DFT results

Pd6CuAl2 [P42/mnm] by r2SCAN meta-GGA → dNN(Pd–Cu) 2.52 Å, dNN(Pd–Al) 2.59 Å
lithium silver antimonide (Li2AgSb) [F-43m, No. 216] by r2SCAN meta-GGA → dNN(Li–Ag) 2.86 Å, dNN(Li–Sb) 2.86 Å
Rh2Pt5Cu2 [C2/m] by r2SCAN meta-GGA → dNN(Pt–Cu) 2.64 Å, dNN(Rh–Cu) 2.66 Å
Zr-Ta-Co compound ZrTaCo2 [P2_1/m, No. 11] by r2SCAN meta-GGA → dNN(Ta–Co) 2.53 Å, dNN(Zr–Co) 2.66 Å
Cu-Ga-Al compound Cu5GaAl2 [I4/mmm, No. 139] by r2SCAN meta-GGA → dNN(Cu–Al) 2.51 Å, smallest copper–copper separation d_min 2.53 Å, dNN(Cu–Ga) 2.53 Å
BaEr2Te4 [Pnma] by r2SCAN+rVV10 → dNN(Er–Te) 3.01 Å, dNN(Ba–Te) 3.51 Å
SrLaNi2 [Amm2] by r2SCAN meta-GGA → smallest nickel–nickel separation d_min 2.40 Å, dNN(La–Ni) 2.78 Å, dNN(Sr–Ni) 3.17 Å
CdLa2GeO6 [R-3, No. 148] by r2SCAN meta-GGA → dNN(Ge–O) 1.90 Å, dNN(Cd–O) 2.26 Å, dNN(La–O) 2.38 Å
manganese vanadium oxide (MnV3O8) [C2, No. 5] by r2SCAN+U → dNN(V–O) 1.66 Å, dNN(Mn–O) 1.99 Å
rubidium zinc nickel fluoride (Rb3Zn2NiF9) [P-3m1, No. 164] by r2SCAN+U → dNN(Ni–F) 2.04 Å, dNN(Zn–F) 2.05 Å, dNN(Rb–F) 2.89 Å
Mg-Rh-Pt compound Mg3RhPt2 [P-3m1, No. 164] by r2SCAN meta-GGA → dNN(Mg–Pt) 2.67 Å, dNN(Mg–Rh) 2.67 Å
Cu-Au-Ga compound Cu3Au2Ga2 [C2/m, No. 12] by r2SCAN meta-GGA → smallest copper–copper separation d_min 2.46 Å, dNN(Cu–Ga) 2.56 Å, dNN(Cu–Au) 2.67 Å